Computed values

## Zr2Mo2CrC5 in R3m, +2% uniaxial strain along [0001]
r2SCAN results
magnetization M: 0.2 μB per atom

## Ni2 O5 Sr3 in Immm, no. 71
MACE-MPA-0 (machine-learned potential) results
lowest q = 0 optical phonon frequency ν_opt (minus sign if imaginary): 66.04 1/cm

## O1 Si1 Ti3 in Cmcm, no. 63
PBEsol results
lowest q = 0 optical phonon frequency ν_opt (minus sign if imaginary): 171.3 1/cm

## Au2 Ge1 Mg1 S4 in Pmn21, no. 31
r2SCAN results
volumetric mass density: 5.703 g/cm^3
avg. NN distance r_NN: 2.284 Å
a: 7.776 Å
lattice constant b: 7.201 Å
cell parameter along the c axis: 6.439 Å
mean distance d_avg of the 4 nearest atoms from the Mg site: 2.532 Å

## Bi3S4 in R-3m
HSE06 results
remark: doubtful: it includes the strain energy of another functional's geometry
enthalpy of formation: -0.2 eV per atom

## Eu1 Hg1 in R-3m, no. 166
PBEsol results
bulk modulus B: 31 GPa

## Hf1 Ru1 Si1 in Pnma, no. 62
BEEF-vdW results
density of states within about 0.4 eV of the Fermi energy: 0.489 states/eV per atom

## Cs3Rb2CuSbP in R3m
PET-OMat-S (machine-learned potential) results
bulk modulus B: 14 GPa

## Ce1 In1 Rh1 in P-62m, no. 189, -1.5% (0001) biaxial strain
PBEsol results
cell volume per atom: 21 A^3/atom

## Bi2 Cs5 K1 in P-6m2, no. 187
BEEF-vdW results
density of states within about 0.2 eV of the Fermi energy: 0.540 states/eV per atom

## Pb2AlBiO6 in I4/m
MS2 results
harmonic mean of the directional hole effective masses: 0.796 m₀

## P4 Se8 Si1 in F-43m, no. 216
MS2 results
calculated energy gap: 0.5 eV